DFT results

single copper adatom on Mo(110) whose surface layer is a quarter Pd | RPBE (remark: not checked against measurements; the added element's arrangement is assumed) | hopping diffusion barrier in the easiest direction 0.384 eV | barrier for exchange with a surface atom 0.577 eV
isolated Co adatom on Rh(100) | PBEsol (remark: the same calculation in r2SCAN+rVV10 missed its lab check on barriers) | hopping diffusion barrier in the easiest direction 0.891 eV | barrier for exchange with a surface atom 1.232 eV
Mo/Ag(2 ML)/W(110) (single adatom, pseudomorphic film) | PBEsol (remark: not checked against measurements; the added element's arrangement is assumed) | hopping diffusion barrier in the easiest direction 0.314 eV | barrier for exchange with a surface atom 0.857 eV
a single Ir adatom on Ir(111) with Mn in a quarter of its top layer | RPBE (remark: not checked against measurements; the added element's arrangement is assumed) | hopping diffusion barrier in the easiest direction 0.494 eV
a single Mo adatom on Cu(100) with Ni in a quarter of its top layer | RPBE (remark: not checked against measurements; functionals disagree on its spin; the added element's arrangement is assumed) | hopping diffusion barrier in the easiest direction 0.777 eV
a single Ag adatom on Ru(0001) | r2SCAN+rVV10 (remark: this method missed its lab check on barriers; the program warned about an electronic state) | hopping diffusion barrier in the easiest direction 0.070 eV
single Rh adatom on clean α-Al2O3(0001) | PBEsol (remark: the same calculation in r2SCAN+rVV10 missed its lab check on barriers) | hopping diffusion barrier in the easiest direction 0.449 eV
Au/GaN(10-10) (single adatom, bare surface) | PBEsol (remark: the same calculation in r2SCAN+rVV10 missed its lab check on barriers) | hopping diffusion barrier in the easiest direction 0.453 eV | hopping diffusion barrier in the second easiest direction 0.719 eV
lone Mo adatom on 3% biaxially compressed Ta(110) | r2SCAN+rVV10 (remark: not checked against measurements) | hopping diffusion barrier in the easiest direction 0.571 eV
single N adatom on the adsorbate-free Ti-terminated TiN(111) face | rev-vdW-DF2 (remark: the same calculation in r2SCAN+rVV10 missed its lab check on barriers; the program warned about an electronic state) | hopping diffusion barrier in the easiest direction 0.821 eV